r2SCAN+rVV10 gives Ge4BiSb3S4Te6 [Cm] (remark: doubtful: it includes the strain energy of another functional's geometry) an energy of mixing from Ge2Bi2S2Te3 and Ge2Sb2S2Te3 in the R3m structure of 3.583 meV/atom.